{"formula": "ordered Mg0.5Zn0.5O", "sg": "P-4m2", "xc": "LDA (VWN)", "remark": "doubtful: it includes the strain energy of another functional's geometry", "energy of mixing from ZnO and MgO in the F-43m structure [meV/atom]": -13.05}
{"formula": "MgZn3O4", "sg": "P-43m", "xc": "r2SCAN", "energy of mixing from ZnO and MgO in the F-43m structure [meV/atom]": -8.136}